{"formula": "Pb4Se2STe", "sg": "Pm, monoclinic", "xc": "PBEsol", "lowest optical phonon frequency at Γ (imaginary shown as negative) [cm^-1]": -25.32}